Computed values

- 4H-silicon carbide (P6₃mc), Mg–Mg complex (Mg_Si–Mg_Si), 4H polytype, charge -1, C1 but nearly Cs symmetry, local vibrational mode: the highest of 3, mostly of atoms other than the defect's Mg, in a phonon gap: DFT (r2SCAN) (remark: its lab check passed, but had no case like this; the ground state's spin is unsure; a nearby empty level may soften the modes too much) Δω_harm (²⁴Mg → ²⁶Mg at the defect Mg) -1.3 cm-1, change in harmonic vibrational frequency when carbon-13 replaces one carbon-12 atom 2.06 Å from the defect's magnesium -17.5 cm-1
- bixbyite In2O3 (Ia-3), Si on In's site, charge +1, S6 symmetry, local vibrational mode: the 3rd highest of 3 found about its light atoms, mostly of atoms other than the defect's Si, 2-fold degenerate, in a phonon gap: DFT (r2SCAN) (remark: its lab check passed, but had no case like this; further local modes may be missing; may lie within the host's longitudinal optical band) isotopic shift Δν in the harmonic approximation (³⁰Si relative to ²⁸Si at the Si atom of the defect) -0.6 cm-1
- α-aluminum oxide (R-3c), C atom occupying an O lattice site, charge +3, C1 symmetry, local vibrational mode: the highest of 2: DFT (r2SCAN) (remark: its lab check passed, but had no case like this) harmonic isotope shift ν(¹³C) − ν(¹²C) for substitution of the defect C atom -25.6 cm-1, change in harmonic vibrational frequency on ¹⁸O labelling of one ¹⁶O lying 1.42 Å from the C of the defect -13.4 cm-1
- HfSiO4 (I41/amd), P on Si's site next to interstitial H, charge 0, Cs symmetry, local vibrational mode: the 2nd highest of 6, a bend or wag of H across its bond to P: DFT (r2SCAN) change in harmonic vibrational frequency on ¹⁸O labelling of one ¹⁶O lying 1.63 Å from the P of the defect -2.7 cm-1
- HfZrO4 (Pc), interstitial H, polar orthorhombic phase, Hf and Zr in alternate (001) planes, charge +1, C1 symmetry, local vibrational mode: the 2nd highest of 3, a bend or wag of H across its bond to O: DFT (r2SCAN) change in harmonic vibrational frequency on ¹⁸O labelling of one ¹⁶O lying 0.97 Å from the H of the defect -2.5 cm-1
- beta-silicon nitride, C–O complex (C_Si–O_N), charge +1, Cs symmetry, local vibrational mode: the 3rd highest of 3, in a phonon gap: DFT (r2SCAN) (remark: its lab check passed, but had no case like this; may lie within the host's longitudinal optical band) harmonic isotope shift ν(¹³C) − ν(¹²C) for substitution of the defect C atom -3.5 cm-1, isotopic shift in harmonic frequency when the defect's ¹⁶O is replaced by ¹⁸O -3.4 cm-1
- monoclinic hafnia, Si–H complex (Si_Hf–Hᵢ), charge +1, C1 symmetry, local vibrational mode: the highest of 6, mainly a stretch of O-H: DFT (r2SCAN) (remark: rough, as the stretch pulls hard on its neighbours) H→D isotope shift of the defect's harmonic vibrational frequency -888.2 cm-1, H/D wavenumber ratio in the harmonic approximation on deuteration of the defect 1.372, change in harmonic vibrational frequency on ¹⁸O labelling of one ¹⁶O lying 0.99 Å from the H of the defect -11.0 cm-1
- wurtzite gallium(III) nitride (P6₃mc), N on the Ga site, charge 0, C3v symmetry, local vibrational mode: the highest of 4 found about its light atoms: DFT (r2SCAN) (remark: the structure may be metastable in r2SCAN; further local modes may be missing; may depend on the cell's size and k-points; may lie within the host's longitudinal optical band) harmonic wavenumber shift Δν for ¹⁵N-for-¹⁴N substitution at the defect's nitrogen atom -6.7 cm-1
- diamond cubic Si (Fd-3m), Au on Si's site next to interstitial H, charge 0, Cs symmetry, local vibrational mode: the highest of 2, mainly a stretch of Au-H: DFT (r2SCAN) (remark: the ground state's spin is unsure) H→D isotope shift of the defect's harmonic vibrational frequency -455.4 cm-1, H/D wavenumber ratio in the harmonic approximation on deuteration of the defect 1.410
- diamond-cubic germanium, P–H complex (P_Ge–Hᵢ), at the measured lattice, charge 0, C3v symmetry, local vibrational mode: the 2nd highest of 4, a bend or wag of H across its bond to Ge, 2-fold degenerate: DFT (r2SCAN) (remark: the structure may be metastable in r2SCAN) H→D isotope shift of the defect's harmonic vibrational frequency -224.2 cm-1, H/D wavenumber ratio in the harmonic approximation on deuteration of the defect 1.410
- monoclinic zirconium dioxide, Si atom occupying a Zr lattice site, charge 0, C1 symmetry, local vibrational mode: the 3rd highest of 3: DFT (r2SCAN) (remark: its lab check passed, but had no case like this; the structure may be metastable in r2SCAN; may lie within the host's longitudinal optical band) isotopic shift Δν in the harmonic approximation (³⁰Si relative to ²⁸Si at the Si atom of the defect) -9.7 cm-1
- 2H-molybdenum disulphide, N–H complex (N_S–Hᵢ), 2H polytype, at the measured lattice, charge 0, C3v symmetry, local vibrational mode: the 2nd highest of 5, a bend or wag of H across its bond to N, 2-fold degenerate: DFT (r2SCAN) H→D isotope shift of the defect's harmonic vibrational frequency -202.6 cm-1, H/D wavenumber ratio in the harmonic approximation on deuteration of the defect 1.297, harmonic wavenumber shift Δν for ¹⁵N-for-¹⁴N substitution at the defect's nitrogen atom -3.4 cm-1